Calculated properties

Ta2W5 in R-3m was studied in DFT-HSE06, where its computed E_gap equals 0.00 eV.